Computed values

amorphous SiO2 with 4.1 OH per nm², reaction O-[C5H10F3Si]* + Ru(EtCp)2 → O-Ru(EtCp)* + [C5H10F3Si]EtCp (Ru(EtCp)2 = bis(ethylcyclopentadienyl)ruthenium) at a full inhibitor layer of (dimethylamino)dimethyl(3,3,3-trifluoropropyl)silane (bound by SiMe2(C2H4CF3)(NMe2) + H* → SiC5H10F3* + C2H7N; 2.1 per nm²), less one molecule per cell,, 1.45 nm² cell, gas at 10 Pa
functional: transition-state theory on rev-vdW-DF2//r²SCAN+rVV10
remark: not checked against measurements; a higher saddle may lie on the way; an unconfirmed saddle; one patch of a glass that a learned potential made; the slab has a lower form; with estimated vibrations
log10 of the first-order rate constant for reaction of the adsorbed species, in s⁻¹, at 250 °C: -25.3

β-Si3N4(0001) with 6.0 OH and 6.0 NH per nm², carrying the product of O-H* + Mo(PhEt)2 → O-Mo(PhEt)(PhEt·H)*, reaction Mo(PhEt)(PhEt·H)* + H2 → Mo(PhEt·H)(H2)* + PhEt (with the co-reactant's H-H bond parted), 1.50 nm² cell, gas at 10 Pa
functional: transition-state theory on HSE06-D3(BJ)//r²SCAN+rVV10
remark: not checked against measurements; a lower path may exist; from a constrained structure, not a true saddle; the products lie above the transition state; the reference surface relaxed to a lower form; the slab has a lower form; the surface rearranged as it relaxed; with estimated vibrations
log10 of the first-order rate constant for reaction of the adsorbed species, in s⁻¹, at 250 °C: 1.5

hydroxylated hexagonal La2O3(0001), with 10.0 OH per nm², reaction HfCl4 → HfCl3* + Cl* at a full inhibitor layer of butanethiol (bound by BuSH + OH* → C4H9S* + H2O; 5.8 per nm²), 1.20 nm² cell, gas at 10 Pa
functional: transition-state theory on HSE06-D3(BJ)//r²SCAN+rVV10
remark: not checked against measurements; an unconfirmed saddle; the inhibitors move aside, over an unknown barrier; the slab has a lower form; the surface has many forms, and lower ones may exist; with estimated vibrations
log10 of the first-order rate constant for reaction of the adsorbed species, in s⁻¹, at 250 °C: -7.6

amorphous HfO2 with 6.7 OH per nm², reaction O-H* + Si3H8 → O-SiH2(SiH3)* + SiH4, 1.19 nm² cell, gas at 10 Pa
functional: transition-state theory on optB88-vdW//r²SCAN+rVV10
remark: r2SCAN+rVV10 missed its lab check on sticking probabilities; one patch of a glass that a learned potential made; with estimated vibrations
log10 of the first-order rate constant for reaction of the adsorbed species, in s⁻¹, at 250 °C: -0.7

clean Cu(111), reaction [C4H9S]* + Ru(C6H6)(chd) → [C4H9S]Ru(C6H6)* + chd (Ru(C6H6)(chd) = (benzene)(1,3-cyclohexadiene)ruthenium) at a full inhibitor layer of butanethiol (bound by BuSH → C4H9S* + ½ H2; 6.1 per nm²), less one molecule per cell,, 1.48 nm² cell, gas at 10 Pa
functional: transition-state theory on optB88-vdW//r²SCAN+rVV10
remark: not checked against measurements; from a constrained structure, not a true saddle; its electronic state is in doubt; with estimated vibrations
log10 of the first-order rate constant for reaction of the adsorbed species, in s⁻¹, at 250 °C: -26.1

clean NiSi(010) (Pnma setting, b the shortest axis), reaction Hf(NEtMe)4 → Hf(NEtMe)3* + NEtMe* (with further changes of bonds; Hf(NEtMe)4 = tetrakis(ethylmethylamido)hafnium), 2.26 nm² cell, gas at 10 Pa
functional: transition-state theory on rev-vdW-DF2//r²SCAN+rVV10
remark: this method missed its lab check on sticking probabilities; other bonds change too; the saddle may be that of another motion; the slab has a lower form; with estimated vibrations
log10 of the first-order rate constant for reaction of the adsorbed species, in s⁻¹, at 250 °C: 1.3

clean Rh(111), reaction SiMe3(NMe2) → SiMe3* + NMe2* (SiMe3(NMe2) = (dimethylamino)trimethylsilane), 0.99 nm² cell, gas at 10 Pa
functional: transition-state theory on rev-vdW-DF2//r²SCAN+rVV10
remark: this method missed its lab check on sticking probabilities; from a constrained structure, not a true saddle; its electronic state is in doubt; r2SCAN+rVV10's magnetism here may be an artefact; with estimated vibrations
log10 of the first-order rate constant for reaction of the adsorbed species, in s⁻¹, at 250 °C: 10.4

amorphous WO3 with 4.1 OH per nm² (a model of tungsten's native oxide), carrying the product of O-H* + MoO2Br2 → O-MoO2Br* + HBr, reaction MoO2Br* + H2 → (MoO2Br·H2)* (with its H-H bond parted), 1.46 nm² cell, gas at 10 Pa
functional: transition-state theory on HSE06-D3(BJ)//r²SCAN+rVV10
remark: not checked against measurements; a spin crossing wasn't calculated; one patch of a glass that a learned potential made; the path was followed in a higher electronic state; with estimated vibrations
log10 of the first-order rate constant for reaction of the adsorbed species, in s⁻¹, at 250 °C: -7.0

clean W(110), reaction TaCl5 → TaCl4* + Cl* at a full inhibitor layer of butanethiol (bound by BuSH → C4H9S* + ½ H2; 6.1 per nm²), 1.48 nm² cell, gas at 10 Pa
functional: transition-state theory on optB88-vdW//r²SCAN+rVV10
remark: not checked against measurements; a higher saddle may lie on the way; an unconfirmed saddle; the inhibitors move aside, over an unknown barrier; with estimated vibrations
log10 of the first-order rate constant for reaction of the adsorbed species, in s⁻¹, at 400 °C: -13.2

TiN(100) (clean surface), reaction [C4H7O2]* + Mo(CO)6 → [C4H7O2]Mo(CO)5* + CO at a full inhibitor layer of butanoic acid (bound by nPrCOOH → C4H7O2* + ½ H2; 5.6 per nm²), 1.78 nm² cell, gas at 10 Pa
functional: transition-state theory on rev-vdW-DF2//r²SCAN+rVV10
remark: not checked against measurements; from a constrained structure, not a true saddle; with estimated vibrations
log10 of the first-order rate constant for reaction of the adsorbed species, in s⁻¹, at 250 °C: -50.5

bare Ru(0001), reaction [C6H6N]* + HfCp2Me2 → Me* + [C6H6N]Hf(C5H5)2Me* (HfCp2Me2 = bis(cyclopentadienyl)dimethylhafnium) at a full inhibitor layer of aniline (bound by aniline → C6H6N* + ½ H2; 1.9 per nm²), less one molecule per cell,, 1.57 nm² cell, gas at 10 Pa
functional: transition-state theory on optB88-vdW//r²SCAN+rVV10
remark: not checked against measurements; from a constrained structure, not a true saddle; with estimated vibrations
log10 of the first-order rate constant for reaction of the adsorbed species, in s⁻¹, at 250 °C: 7.5

H/Si$_{0.5}$Ge$_{0.5}$(100)-(2×1) (two H per dimer, one on each atom), reaction GeCl4 → GeCl3* + Cl*, 1.22 nm² cell, gas at 10 Pa
functional: transition-state theory on optB88-vdW//r²SCAN+rVV10
remark: r2SCAN+rVV10 missed its lab check on sticking probabilities; one random arrangement of the alloy; other bonds change too; with estimated vibrations
log10 of the first-order rate constant for reaction of the adsorbed species, in s⁻¹, at 250 °C: -0.9

clean Mo(110), reaction AlCl3 → AlCl* + Cl* + Cl* at a full inhibitor layer of aniline (bound by aniline → C6H6N* + ½ H2; 2.6 per nm²), less one molecule per cell,, 1.54 nm² cell, gas at 10 Pa
functional: transition-state theory on optB88-vdW//r²SCAN+rVV10
remark: not checked against measurements; with estimated vibrations
log10 of the first-order rate constant for reaction of the adsorbed species, in s⁻¹, at 250 °C: 9.1

rutile SnO$_{2}$(110), hydroxylated (terminal OH: 4.7 nm⁻², bridging OH: 4.7 nm⁻²), reaction O-H* + HfCl4 → O-HfCl3* + HCl at a full inhibitor layer of (dimethylamino)trimethylsilane (bound by SiMe3(NMe2) + H* → SiC3H9* + C2H7N; 2.3 per nm²), 1.29 nm² cell, gas at 10 Pa
functional: transition-state theory on HSE06-D3(BJ)//r²SCAN+rVV10
remark: not checked against measurements; from a constrained structure, not a true saddle; sensitive to the slab's thickness; with estimated vibrations
log10 of the first-order rate constant for reaction of the adsorbed species, in s⁻¹, at 250 °C: -3.0

native cobalt oxide, modelled as wurtzite CoO(0001) with 5.7 bridging OH/nm², reaction O-H* + Mo(C6H6)2 → O-Mo(C6H6)(C6H6·H)*, 1.40 nm² cell, gas at 10 Pa
functional: transition-state theory on HSE06-D3(BJ)//r²SCAN+rVV10
remark: r2SCAN+rVV10 missed its lab check on sticking probabilities; a lower path may exist; with estimated vibrations
log10 of the first-order rate constant for reaction of the adsorbed species, in s⁻¹, at 250 °C: -4.1

hydroxylated m-ZrO$_{2}$($\bar{1}$11) with 4.5 × 10¹⁴ bridging OH/cm², reaction O-H* + Ru(cymene)(chd) → O-Ru(chd)(cymene·H)* (Ru(cymene)(chd) = (1,3-cyclohexadiene)(p-cymene)ruthenium), 1.33 nm² cell, gas at 10 Pa
functional: transition-state theory on rev-vdW-DF2//r²SCAN+rVV10
remark: this method missed its lab check on sticking probabilities; a lower path may exist; with estimated vibrations
log10 of the first-order rate constant for reaction of the adsorbed species, in s⁻¹, at 250 °C: -1.4

clean Co(0001), reaction Hf(NMe2)4 → Hf(NMe2)3* + NMe2* (Hf(NMe2)4 = tetrakis(dimethylamido)hafnium) at a full inhibitor layer of butanal (bound by butanal → C4H7O* + ½ H2; 6.1 per nm²), 1.47 nm² cell, gas at 10 Pa
functional: transition-state theory on rev-vdW-DF2//r²SCAN+rVV10
remark: not checked against measurements; a structure isn't fully relaxed; from a constrained structure, not a true saddle; with estimated vibrations
log10 of the first-order rate constant for reaction of the adsorbed species, in s⁻¹, at 250 °C: -50.3

Ru(EtCp)(NC4H4)-exposed amorphous TiO$_{2}$ (4.1 OH·nm⁻²) carrying O-Ru(EtCp)* from reaction with O-H*, with pyrrole released, reaction Ru(EtCp)* + H2 → RuH(EtCp)* + H* (with that H on an atom that held the fragment), 1.46 nm² cell, gas at 10 Pa
functional: transition-state theory on optB88-vdW//r²SCAN+rVV10
remark: not checked against measurements; one patch of a glass that a learned potential made; with estimated vibrations
log10 of the first-order rate constant for reaction of the adsorbed species, in s⁻¹, at 250 °C: 1.8

clean c-TaN(100), distorted, reaction HfCl4 → HfCl3* + Cl* at a full inhibitor layer of bis(dimethylamino)dimethylsilane (bound by SiMe2(NMe2)2 → SiC4H12N* + C2H6N*; 1.3 per nm²), 1.54 nm² cell, gas at 10 Pa
functional: transition-state theory on optB88-vdW//r²SCAN+rVV10
remark: not checked against measurements; its electronic state is in doubt; the ideal slab's distortion is peculiar to this cell; with estimated vibrations
log10 of the first-order rate constant for reaction of the adsorbed species, in s⁻¹, at 250 °C: 5.6

amorphous Ta$_{2}$O$_{5}$ with an OH density of 4.7 per nm², holding the product of O-H* + MoOCl$_{4}$ → O-MoOCl$_{3}$* + HCl, reaction MoOCl3* + H2 → MoHCl3(OH)*, 1.27 nm² cell, gas at 10 Pa
functional: transition-state theory on optB88-vdW//r²SCAN+rVV10
remark: not checked against measurements; one patch of a glass that a learned potential made; the precursor's own reaction is doubtful; the slab has a lower form; with estimated vibrations
log10 of the first-order rate constant for reaction of the adsorbed species, in s⁻¹, at 250 °C: -8.6

amorphous MoO$_{3}$ slab with a surface OH density of 4.1 per nm², modeling the native oxide on molybdenum, reaction O-[C4H12NSi]* + HfCl4 → O-HfCl3* + [C4H12NSi]Cl at a full inhibitor layer of bis(dimethylamino)dimethylsilane (bound by SiMe2(NMe2)2 + H* → SiC4H12N* + C2H7N; 2.0 per nm²), less one molecule per cell,, 1.46 nm² cell, gas at 10 Pa
functional: transition-state theory on rev-vdW-DF2//r²SCAN+rVV10
remark: not checked against measurements; a surface atom is drawn up, over an unknown barrier; from a constrained structure, not a true saddle; one patch of a glass that a learned potential made; the reference layer relaxed to a lower form; with estimated vibrations
log10 of the first-order rate constant for reaction of the adsorbed species, in s⁻¹, at 250 °C: -4.0

Si(100)-(2×1), with one NH2 and one H on each dimer, and every NH2 on the same side of the row, reaction Si-H* + MoOCl4 → Si-MoOCl3* + HCl, 1.18 nm² cell, gas at 10 Pa
functional: transition-state theory on optB88-vdW//r²SCAN+rVV10
remark: r2SCAN+rVV10 missed its lab check on sticking probabilities; an electron probably moves on adsorption; with estimated vibrations
log10 of the first-order rate constant for reaction of the adsorbed species, in s⁻¹, at 250 °C: 2.2

disordered RuO2 layer on Ru(0001), with 3.8 OH per nm² (a model of ruthenium's native oxide), reaction Ru(EtCp)2 → C14H17Ru* + H* (by C-H scission; Ru(EtCp)2 = bis(ethylcyclopentadienyl)ruthenium) at a full inhibitor layer of (dimethylamino)trimethylsilane (bound by SiMe3(NMe2) + H* → SiC3H9* + C2H7N; 2.5 per nm²), 1.57 nm² cell, gas at 10 Pa
functional: transition-state theory on rev-vdW-DF2//r²SCAN+rVV10
remark: not checked against measurements; from a constrained structure, not a true saddle; its electronic state is in doubt; one patch of a glass that a learned potential made; with estimated vibrations
log10 of the first-order rate constant for reaction of the adsorbed species, in s⁻¹, at 250 °C: -12.5
log10 of the one-way (forward) rate per site in s⁻¹ at 250 °C, with no reverse reaction: -21.7